Computed values

With r2SCAN, we obtain for rhombohedral Ni₂AuSi₄ (space group R-3m, No. 166) a unscreened plasma energy of free electrons of 5.69 eV, a least unscreened plasma energy over polarisations of 3.20 eV, a lowest plasmon of 19.16 eV, a sunlight absorbed by an opaque piece of 45 %, a daylight through a 10 nm film of 24 % and a width of hyperbolic range of 0.00 eV.
With r2SCAN, we obtain for V2WCr (space group Immm) a unscreened plasma energy of free electrons of 6.44 eV, a least unscreened plasma energy over polarisations of 5.86 eV, a lowest plasmon of 12.30 eV, a sunlight absorbed by an opaque piece of 35 %, a daylight through a 10 nm film of 15 % and a width of hyperbolic range of 0.00 eV.
With r2SCAN, we obtain for rhombohedral Mg₂RhCu₃ (space group R-3m, No. 166) a unscreened plasma energy of free electrons of 5.30 eV, a least unscreened plasma energy over polarisations of 4.98 eV, a lowest plasmon of 10.76 eV, a plasmonic quality −ε1/ε2 at 633 nm of 0.46, a sunlight absorbed by an opaque piece of 32 % and a daylight through a 10 nm film of 21 %.
Calculations on B2 SmTl with r2SCAN yield a unscreened plasma energy of free electrons of 3.72 eV, a lowest plasmon of 4.38 eV, a width of clear window above plasmon of 0.00 eV, a plasmonic quality −ε1/ε2 at 633 nm of 0.24, a sunlight absorbed by an opaque piece of 38 % and a daylight through a 10 nm film of 19 %.
Calculations on tetragonal Hf₂AgAu (space group P4mm, No. 99) with r2SCAN yield a unscreened plasma energy of free electrons of 4.26 eV, a least unscreened plasma energy over polarisations of 3.65 eV, a lowest plasmon of 13.10 eV, a sunlight absorbed by an opaque piece of 47 %, a daylight through a 10 nm film of 20 % and a width of hyperbolic range of 0.00 eV.
With r2SCAN, we obtain for tetragonal BaPd₄SnP₂ (space group P4/mmm, No. 123) a unscreened plasma energy of free electrons of 4.39 eV, a least unscreened plasma energy over polarisations of 2.93 eV, a lowest plasmon of 12.38 eV, a plasmonic quality −ε1/ε2 at 633 nm of 0.44, a sunlight absorbed by an opaque piece of 42 % and a daylight through a 10 nm film of 37 %.
Calculations on La2Mg3Ag (space group Pmm2) with r2SCAN yield a unscreened plasma energy of free electrons of 2.97 eV, a least unscreened plasma energy over polarisations of 2.30 eV, a lowest plasmon of 11.02 eV, a plasmonic quality −ε1/ε2 at 633 nm of 0.80, a sunlight absorbed by an opaque piece of 33 % and a daylight through a 10 nm film of 30 %.
With r2SCAN+rVV10, we obtain for triclinic RhRuTe₆ (space group P-1, No. 2) a unscreened plasma energy of free electrons of 2.65 eV, a least unscreened plasma energy over polarisations of 2.26 eV, a lowest plasmon of 18.90 eV, a sunlight absorbed by an opaque piece of 47 %, a daylight through a 10 nm film of 17 % and a width of hyperbolic range of 0.00 eV.
With r2SCAN, we obtain for orthorhombic Sc₆Cu₅Si (space group Cmmm, No. 65) a unscreened plasma energy of free electrons of 3.56 eV, a least unscreened plasma energy over polarisations of 3.19 eV, a lowest plasmon of 13.57 eV, a plasmonic quality −ε1/ε2 at 633 nm of 0.07, a sunlight absorbed by an opaque piece of 46 % and a daylight through a 10 nm film of 41 %.
With r2SCAN, we obtain for tetragonal MgAg₄Zn₄ (space group I4/mmm, No. 139) a unscreened plasma energy of free electrons of 8.49 eV, a least unscreened plasma energy over polarisations of 8.20 eV, a lowest plasmon of 9.11 eV, a plasmonic quality −ε1/ε2 at 633 nm of 1.8, a sunlight absorbed by an opaque piece of 18 % and a daylight through a 10 nm film of 28 %.
Calculations on tetragonal ordered BaGa₂Sn₀.₅Ge₁.₅ (space group P-4m2, No. 115) with r2SCAN yield a unscreened plasma energy of free electrons of 5.51 eV, a least unscreened plasma energy over polarisations of 1.58 eV, a lowest plasmon of 12.06 eV, a sunlight absorbed by an opaque piece of 38 %, a daylight through a 10 nm film of 18 % and a width of hyperbolic range of 0.69 eV.
Calculations on Sc2Pd3In (space group P-3m1) with r2SCAN yield a unscreened plasma energy of free electrons of 4.38 eV, a lowest plasmon of 11.50 eV, a plasmonic quality −ε1/ε2 at 633 nm of 0.73, a sunlight absorbed by an opaque piece of 39 %, a daylight through a 10 nm film of 55 % and a width of hyperbolic range of 0.00 eV.
Calculations on monoclinic Sc₅Ir₂ (space group C2/c, No. 15) with r2SCAN yield a unscreened plasma energy of free electrons of 1.65 eV, a least unscreened plasma energy over polarisations of 1.23 eV, a lowest plasmon of 12.73 eV, a sunlight absorbed by an opaque piece of 48 %, a daylight through a 10 nm film of 30 % and a width of hyperbolic range of 0.00 eV.
Calculations on Hf6ZnGa (space group P4/mmm) with r2SCAN yield a unscreened plasma energy of free electrons of 3.52 eV, a lowest plasmon of 17.36 eV, a plasmonic quality −ε1/ε2 at 633 nm of 0.11, a sunlight absorbed by an opaque piece of 37 %, a daylight through a 10 nm film of 19 % and a width of hyperbolic range of 0.00 eV.
With r2SCAN+rVV10, we obtain for SrRuP (space group P4/nmm) a unscreened plasma energy of free electrons of 2.79 eV, a least unscreened plasma energy over polarisations of 2.10 eV, a lowest plasmon of 9.67 eV, a sunlight absorbed by an opaque piece of 55 %, a daylight through a 10 nm film of 41 % and a width of hyperbolic range of 0.00 eV.
Calculations on Cu3Au2Be2 (space group C2/m) with r2SCAN yield a unscreened plasma energy of free electrons of 6.85 eV, a least unscreened plasma energy over polarisations of 5.95 eV, a plasmonic quality −ε1/ε2 at 633 nm of 1.1, a sunlight absorbed by an opaque piece of 27 %, a daylight through a 10 nm film of 32 % and a width of hyperbolic range of 0.00 eV.
Calculations on YSc2MgC (space group P4/mmm) with r2SCAN yield a unscreened plasma energy of free electrons of 2.32 eV, a least unscreened plasma energy over polarisations of 1.51 eV, a lowest plasmon of 12.52 eV, a sunlight absorbed by an opaque piece of 53 %, a daylight through a 10 nm film of 27 % and a width of hyperbolic range of 0.00 eV.
Calculations on orthorhombic MgNiGe₃ (space group Cmmm, No. 65) with r2SCAN yield a unscreened plasma energy of free electrons of 4.88 eV, a least unscreened plasma energy over polarisations of 2.58 eV, a lowest plasmon of 16.26 eV, a sunlight absorbed by an opaque piece of 39 %, a daylight through a 10 nm film of 21 % and a width of hyperbolic range of 0.00 eV.
With r2SCAN, we obtain for cubic BaSrAgSn (space group F-43m, No. 216) a unscreened plasma energy of free electrons of 3.38 eV, a lowest plasmon of 10.00 eV, a sunlight absorbed by an opaque piece of 52 %, a daylight through a 10 nm film of 28 % and a mean interband ε2 from 800 to 2500 nm of 10.
Calculations on ScZn5 (space group P6/mmm) with r2SCAN yield a unscreened plasma energy of free electrons of 5.29 eV, a least unscreened plasma energy over polarisations of 5.05 eV, a lowest plasmon of 12.89 eV, a sunlight absorbed by an opaque piece of 43 %, a daylight through a 10 nm film of 23 % and a width of hyperbolic range of 0.00 eV.
Calculations on cubic RhCuZnIn (space group F-43m, No. 216) with r2SCAN yield a unscreened plasma energy of free electrons of 7.51 eV, a lowest plasmon of 12.53 eV, a plasmonic quality −ε1/ε2 at 633 nm of 0.59, a sunlight absorbed by an opaque piece of 32 %, a daylight through a 10 nm film of 47 % and a mean interband ε2 from 800 to 2500 nm of 9.0.
Calculations on monoclinic HfTiC (space group C2/m, No. 12) with r2SCAN yield a unscreened plasma energy of free electrons of 3.24 eV, a least unscreened plasma energy over polarisations of 2.47 eV, a lowest plasmon of 17.87 eV, a plasmonic quality −ε1/ε2 at 633 nm of 0.02, a sunlight absorbed by an opaque piece of 49 % and a daylight through a 10 nm film of 35 %.
With r2SCAN, we obtain for Y2ZnGa8 (space group P4/mmm) a unscreened plasma energy of free electrons of 5.77 eV, a least unscreened plasma energy over polarisations of 5.03 eV, a lowest plasmon of 14.00 eV, a plasmonic quality −ε1/ε2 at 633 nm of 0.52, a sunlight absorbed by an opaque piece of 25 % and a daylight through a 10 nm film of 13 %.
Calculations on BiSc6Se5 (space group C2/m) with r2SCAN yield a unscreened plasma energy of free electrons of 3.40 eV, a least unscreened plasma energy over polarisations of 2.79 eV, a lowest plasmon of 18.19 eV, a sunlight absorbed by an opaque piece of 51 %, a daylight through a 10 nm film of 59 % and a width of hyperbolic range of 0.00 eV.
Calculations on hexagonal Zr₄GaPN₂ (space group P-6m2, No. 187) with r2SCAN yield a unscreened plasma energy of free electrons of 3.02 eV, a least unscreened plasma energy over polarisations of 2.55 eV, a lowest plasmon of 15.78 eV, a sunlight absorbed by an opaque piece of 43 %, a daylight through a 10 nm film of 22 % and a width of hyperbolic range of 0.00 eV.
Calculations on orthorhombic Ag₂SbS₃ (space group Immm, No. 71) with r2SCAN yield a unscreened plasma energy of free electrons of 3.64 eV, a least unscreened plasma energy over polarisations of 2.42 eV, a lowest plasmon of 17.54 eV, a sunlight absorbed by an opaque piece of 56 %, a daylight through a 10 nm film of 48 % and a width of hyperbolic range of 0.00 eV.
Calculations on rhombohedral Ca₄RhAg₂ (space group R-3m, No. 166) with r2SCAN yield a unscreened plasma energy of free electrons of 3.28 eV, a lowest plasmon of 8.08 eV, a plasmonic quality −ε1/ε2 at 633 nm of 0.81, a sunlight absorbed by an opaque piece of 33 %, a daylight through a 10 nm film of 40 % and a width of hyperbolic range of 0.00 eV.
With r2SCAN, we obtain for tetragonal BaZn₂GaSn (space group I4mm, No. 107) a unscreened plasma energy of free electrons of 4.59 eV, a least unscreened plasma energy over polarisations of 4.11 eV, a lowest plasmon of 11.48 eV, a sunlight absorbed by an opaque piece of 44 %, a daylight through a 10 nm film of 20 % and a width of hyperbolic range of 0.00 eV.
Calculations on tetragonal RhAuIn₂ (space group P4/mmm, No. 123) with r2SCAN yield a unscreened plasma energy of free electrons of 6.53 eV, a least unscreened plasma energy over polarisations of 6.29 eV, a lowest plasmon of 11.98 eV, a plasmonic quality −ε1/ε2 at 633 nm of 0.34, a sunlight absorbed by an opaque piece of 34 % and a daylight through a 10 nm film of 28 %.
With r2SCAN, we obtain for CaPdZnSn2 (space group I-4m2) a unscreened plasma energy of free electrons of 5.17 eV, a least unscreened plasma energy over polarisations of 4.92 eV, a lowest plasmon of 12.43 eV, a sunlight absorbed by an opaque piece of 45 %, a daylight through a 10 nm film of 30 % and a width of hyperbolic range of 0.00 eV.
Calculations on rhombohedral Ti₂SbS (space group R3m, No. 160) with r2SCAN yield a unscreened plasma energy of free electrons of 4.04 eV, a lowest plasmon of 19.54 eV, a sunlight absorbed by an opaque piece of 45 %, a daylight through a 10 nm film of 24 %, a width of hyperbolic range of 0.00 eV and a mean interband ε2 from 800 to 2500 nm of 28.
With r2SCAN, we obtain for orthorhombic Nb₅W (space group Cmmm, No. 65) a unscreened plasma energy of free electrons of 7.69 eV, a least unscreened plasma energy over polarisations of 7.26 eV, a lowest plasmon of 11.43 eV, a plasmonic quality −ε1/ε2 at 633 nm of 0.10, a sunlight absorbed by an opaque piece of 31 % and a daylight through a 10 nm film of 20 %.